Computed values

[r²SCAN molecular dynamics] surface obtained by adding 3.6 O atoms per nm² to bare Al(111), recoil ejection of O from the surface, kick along the outward normal to the O atom, which has 3 O-Al bonds to the surface and is outermost, 0.83 nm² cell at 0 K, one trajectory after a recoil of 9.299 eV: normal component of the O kinetic energy after 5.19 fs = 8.10 eV, normal component of the O kinetic energy after 11.05 fs = 5.55 eV, normal component of the O kinetic energy after 17.09 fs = 3.40 eV, normal component of the O kinetic energy after 26.59 fs = 1.98 eV, normal component of the O kinetic energy after 38.77 fs = 1.25 eV, normal component of the O kinetic energy after 51.27 fs = 0.86 eV